Calculated properties

## initially adsorbate-free p(2×2) asymmetric-dimer Si(100) slab with Cl added at an areal density of 10.2 nm⁻², one impact of a neutral 15 eV Ar atom, vertical incidence, aimed 0.1 Å from the highest Si, line passing 1.85 Å from an Cl at z = +1.0 Å and 0.10 Å from an Si at z = 0 (z up from the top), slab 0 K, depth below the host's top atom, negative above
r2SCAN molecular dynamics results
remark: one trajectory, not a mean
substrate kinetic energy E_k at 1.3 fs: 0.00 eV
substrate kinetic energy E_k at 8.9 fs: 0.00 eV
substrate kinetic energy E_k at 16.7 fs: 0.01 eV
substrate kinetic energy E_k at 24.9 fs: 0.29 eV
substrate kinetic energy E_k at 35.9 fs: 3.23 eV
substrate kinetic energy E_k at 38.4 fs: 4.51 eV